Calculated properties

NaMg$_2$InSe$_4$(100) surface (space group I$\bar{4}$2m), 6.2 Å film
functional: r²SCAN+D3(BJ)
electron affinity: 3.72 eV

Ga$_2$Te$_5$ (space group C2/m), 2D slab, 2 layers
functional: DFT-LDA
electron affinity: 4.40 eV

V$_2$CdBr$_6$ (space group C2/m), 2D slab, 1 layer
functional: DFT-LDA
remark: not the ground state
electron affinity: 3.72 eV

Ca$_3$Zn$_2$As$_4$(010) surface (space group C2/m), 8.2 Å film
functional: r²SCAN+SOC
electron affinity: 3.56 eV

ZrGe2O6 (space group P-31m), (10-10) surface, 12.7 Å film
functional: DFT (PBEsol)
electron affinity: 4.36 eV

ScIn$_2$N$_3$(11$\bar{2}$0) surface (space group P3m1), 3.5 Å film
functional: DFT (PBEsol)
electron affinity: 3.14 eV

Al$_2$S$_3$, 2D slab
functional: DFT (PBEsol)
electron affinity: 3.83 eV

NaAg2Cl3 (space group I4/mmm), (100) surface, 3.9 Å film
functional: hybrid DFT (HSE06)
electron affinity: 3.15 eV

Mg2ZrO4 (space group C2/m), (010) surface, 5.0 Å film
functional: optB86b-vdW
electron affinity: 3.27 eV

BaZnSe2 (space group Pnma), (001) surface, 7.6 Å film
functional: DFT (r2SCAN)
electron affinity: 2.77 eV

ordered Cd$_{0.25}$Hg$_{0.75}$Te(11$\bar{2}$0) surface (space group R3m), 6.9 Å film
functional: r²SCAN+D3(BJ)-ATM
electron affinity: 4.00 eV

B$_2$PSb(11$\bar{2}$0) surface (space group R3m), 10.4 Å film
functional: vdW-DF-cx
electron affinity: 4.64 eV